a free-standing (001) film of 6 cation layers cut from polar orthorhombic (Pca21) ZrO2 (polar axis c, 1×2 cell, with 2 × (OH⁻ added on the positive face and H⁺ added on the negative face), doped with 2 Dy for Zr and 1 O vacancy per 53 Å² cell, dopants in the outermost cation layer at the polarization's negative face) was studied in LDA on r²SCAN+rVV10 geometries (remark: the same calculation in r2SCAN+rVV10 missed its lab check; the doped film is only metastable with the dopants in the middle; includes a rearrangement of a face with the dopants in the middle), where its Dy segregation energy relative to the film center, negative when favorable equals -0.355 eV per Dy.